Computed values

Q: What does rev-vdW-DF2//r²SCAN+rVV10 give for the reaction Ni* + 3 CO(g) → Ni(CO)3(g) at the added Ni atom (originally bonded to 3 Ni) on (111) surface of nickel with one adatom (lateral cell area of 1.30 nm²) (remark: not checked against measurements)?
A: The overall reaction energy, normalized per atom removed is -2.66 eV.

Task: estimate the HSE06-D3(BJ)//r²SCAN+rVV10 result for the etch reaction CuBr(s) + CO(g) → CuBr(CO)(g) of CuBr in its bulk form (space group F-43m) (remark: only r2SCAN+rVV10 has a lab check's verdict).
Answer: overall reaction energy, normalized per atom removed 0.86 eV

Q: What does HSE06-D3(BJ)//r²SCAN+rVV10 give for the reaction Hf* + 4 F* + 2 H(Me2amd)(g) → Hf vacancy + HfF2(Me2amd)2(g) + 2 HF(g) (Me2amd = N,N'-dimethylacetamidinate) at a top Hf atom (originally bonded to 6 F) on HfF₄(1̄11) surface (lateral cell area of 1.78 nm²) (remark: r2SCAN+rVV10 missed its lab check on which materials etch)?
A: The overall reaction energy, normalized per atom removed is 3.32 eV.

Task: estimate the HSE06-D3(BJ)//r²SCAN+rVV10 result for the reaction Ga* + 3 F* + 2 CF3COOH(g) → Ga vacancy + GaF(CF3COO)2(g) + 2 HF(g) at a top Ga atom (originally bonded to 5 F) on GaF3(01-12) at its fivefold site (2.01 nm² cell) (remark: r2SCAN+rVV10 missed its lab check on which materials etch).
Answer: overall reaction energy, normalized per atom removed 3.86 eV

Task: estimate the rev-vdW-DF2//r²SCAN+rVV10 result for the reaction Cu* + Cl* + en(g) → Cu vacancy + CuCl(en)(g) (en = ethylenediamine) at a top Cu atom (originally bonded to 3 Cl) on CuCl(110) surface (lateral cell area of 1.60 nm²) (remark: not checked against measurements; the whole slab distorted, so it may not be the real surface).
Answer: overall reaction energy, normalized per atom removed 0.59 eV

Q: What does HSE06-D3(BJ)//r²SCAN+rVV10 give for the reaction La* + 3 Cl* + 3 Hacnac(g) → La vacancy + La(acnac)3(g) + 3 HCl(g) (acnac = 4-iminopent-2-en-2-olate) at a top La atom (originally bonded to 8 Cl) on LaCl3(10-10) (1.96 nm² cell) (remark: r2SCAN+rVV10 missed its lab check on which materials etch)?
A: The overall reaction energy, normalized per atom removed is 5.47 eV.

Q: What does r²SCAN+rVV10 give for the reaction Zr* + 4 F* + NH3(g) → Zr vacancy + ZrF4(NH3)(g) at a top Zr atom (originally bonded to 6 F) on amorphous ZrF4 (1.39 nm² cell) (remark: not checked against measurements; one site of one small amorphous model)?
A: The overall reaction energy, normalized per atom removed is 1.92 eV.

Task: estimate the rev-vdW-DF2//r²SCAN+rVV10 result for the reaction Si* + 4 Htfac(g) → Si vacancy holding 4 H + Si(tfac)4(g) (tfac = trifluoroacetylacetonate) at a top Si atom (originally bonded to 4 O) on amorphous SiO₂ presenting 1.4 free OH per nm² (lateral cell area of 1.45 nm²) (remark: r2SCAN+rVV10 missed its lab check on which materials etch; a state may be metastable; another Si also takes a fifth neighbour, which the equation doesn't show; one patch of a glass that a learned potential made; the site is in a strained three-membered ring; the surface is metastable, as it has a lower form).
Answer: overall reaction energy, normalized per atom removed -1.09 eV